Sn₃O₂F₂ in Pnma, orthorhombic / r2SCAN+rVV10 / calculated minimum vertical band gap in the presence of SOC 2.46 eV
Ac2N2Se in C2/c / DFT (r2SCAN) / calculated minimum vertical band gap in the presence of SOC 1.26 eV
AgTaS₃ in P2₁/m, monoclinic / r2SCAN+rVV10 / calculated minimum vertical band gap in the presence of SOC 0.34 eV
Nb₃SIBr₃Cl₃ in P3m1, trigonal / r2SCAN+rVV10 / calculated minimum vertical band gap in the presence of SOC 1.00 eV
SrPb₂SnCl₈ in Pmmm, orthorhombic / r2SCAN+rVV10 / calculated minimum vertical band gap in the presence of SOC 3.16 eV
Li₃Tl₂Br₅ in C2/m, monoclinic / r2SCAN+rVV10 / calculated minimum vertical band gap in the presence of SOC 3.45 eV
Sr2Mg2Bi3 in C2/m / r2SCAN+rVV10 / calculated minimum vertical band gap in the presence of SOC 0.07 eV
CsPbVS₄ in P2₁/m, monoclinic / r2SCAN+rVV10 / calculated minimum vertical band gap in the presence of SOC 1.80 eV
K₂SrPbO₄ in P2/m, monoclinic / DFT (r2SCAN) / calculated minimum vertical band gap in the presence of SOC 1.55 eV
TaS2BrCl in P-1 / r2SCAN+rVV10 / calculated minimum vertical band gap in the presence of SOC 1.66 eV
ScGe₂TaO₈ in I4̄m2, tetragonal / DFT (r2SCAN) / calculated minimum vertical band gap in the presence of SOC 4.61 eV
K₄TlF₅ in I4/m, tetragonal / DFT (r2SCAN) / calculated minimum vertical band gap in the presence of SOC 4.40 eV